We ran PBEsol on Be1 Cd5 S4 Se2 (Pmm2) and found that its electron effective mass is 0.12 m_0.
We ran HSE06 on Nb4 Rh4 Sb1 Sn3 (P-43m) and found that its calculated energy gap is 0.00 eV.
When Y3TiO (Pm-3m) (on the lattice of Y3ZrO) is calculated with PBEsol, the room-temperature resistivity is 65.5 uOhm cm.
We ran HSE06 on Ca1 Se1 Sn1 Te1 (Pmm2) and found that its ρ is 4.981 g/cm3, its average distance from each atom to its closest neighbor is 2.986 Å, its a-axis length is 4.358 Å, its unit-cell parameter b is 6.221 Å, its lattice constant c is 4.493 Å and its ⟨d⟩ from the Ca site to its 6 NNs is 3.124 Å.
When As1 Mg1 Sc1 Y2 (P4/mmm) is calculated with LDA, the mean atomic volume is 28.4 Å³/atom.
We ran optB88-vdW on scheelite LuVO4 (+2.4% (110) biaxial strain, out-of-plane dimension fixed) and found that its calculated direct band gap is 2.508 eV. In experiments on unstrained LuVO4 (I41/amd), the band gap is 3.8 eV (single crystal).
We ran AM05 on Cd3 Hg1 Te4 (R3m) (remark: doubtful: the gap is so narrow that the bands may be crossed or inverted) and found that its calculated direct band gap is 0.119 eV. When Cd0.75Hg0.25Te (alloy, F-43m) is measured, the optical gap is 1.03 eV (film, electrodeposited, annealed at 300 C, optical absorption).
When Ge4 Ir1 Ni2 (R-3m) is calculated with r²SCAN (remark: without LO-TO splitting), the highest optical phonon frequency at Γ is 248 cm⁻¹.